Calculated properties

[r2SCAN meta-GGA] Ta_i in amorphous In2O3, charge +5, mean over cells' lowest sites (remark: this method missed its lab check; a learned potential made the glass): nearest-neighbor distance of Ta = 1.86 angstrom